compound; system; theory; remark; log₁₀ gas permeability in mol·m/(m²·s·Pa), that cell, dilute limit, 200 °C; log₁₀ gas permeability in mol·m/(m²·s·Pa), that cell, dilute limit, 400 °C; log₁₀ gas permeability in mol·m/(m²·s·Pa), that cell, dilute limit, 900 °C
densified amorphous SiO2; one NH3 molecule, at one cell's bottleneck, in a ring of 8 Si and 8 O atoms, centred 1.9 Å from the nearest atom of the undisturbed glass, closest contact H to O 1.99 Å; transition-state theory on r2SCAN+rVV10; "not checked against measurements; the glass is a bond-switching model; uncertain by an order of magnitude or more; a real film may be far more permeable"; -25.5; -22.6; -19.5